First-principles data

Crystal, Case, Theory, max. bond angle C-Co-H [deg]
gaseous CoH(CO)3⁺, "doublet, cation of: tricarbonylhydridocobalt", ωB97X-D3(BJ), 180